DFT results

a parallel bilayer of WGe$_2$N$_4$ sliding from AbBcBbA BcCaCcB to AbBcBbA CaAbAaC stacking (stacking written from the bottom layer up, anion sites capitalized) was studied in r²SCAN+rVV10 (remark: not checked against measurements), where its shear domain wall energy (Frenkel-Kontorova model) equals 1.804 eV/nm, its line energy of a tensile domain wall in the Frenkel-Kontorova model equals 3.069 eV/nm and its width of a tensile domain wall in the Frenkel–Kontorova model equals 10.01 nm.